AuAl2 (space group Fm-3m), fluorite-type structure, in tension along [100], other stresses relaxed
functional: RPBE
true axial stress σ<sub>t</sub> under 15% tensile strain: 8.40 GPa